Computed values

* substrate-free HfO₂ film with a thickness of 4 cation layers, cut parallel to the (011) plane of the polar Pca21 crystal, polar c axis, 1×2 supercell, 1 O²⁻ added to the positive surface and as many removed from the negative surface per 74 Å² cell, surfaces labeled by the as-cut polarization: r²SCAN+rVV10 (remark: not checked against measurements; the film left that phase as it relaxed, and what it became depends on the search; the bare film is only metastable) reaction energy ΔEr for placing charges on the bare slab's two surfaces (per pair, exothermic if negative) -2.632 eV
* a free-standing (101) film of 8 cation layers cut from polar orthorhombic (Pca21) ZrO2, polar axis c, with 1 H2O taken up on each face and 1 × (H⁺ taken off on the positive face and H⁺ added on the negative face) per 37 Å² cell: r²SCAN on r²SCAN+rVV10 geometries (remark: not checked against measurements; the bare film is only metastable) cumulative H₂O adsorption energy per cell on the initially bare film (negative if energetically favoured) -4.870 eV
* substrate-free Hf₀.₅Zr₀.₅O₂ film with a thickness of 8 cation layers, cut parallel to the (011) plane of the polar Pca21 crystal, 1 O removed per 37 Å² on each side and 2 F added for each one removed, polar axis along [001], Hf and Zr on alternating planes, faces identified by the as-cut polarization: one-shot HSE06 on r²SCAN+rVV10 orbitals and geometries (remark: not checked against measurements; the film left that phase as it relaxed, and what it became depends on the search; the bare film is only metastable) reaction energy ΔEr of the pristine film with HF, releasing H₂O, per O replaced by 2 F (negative if favourable) -2.987 eV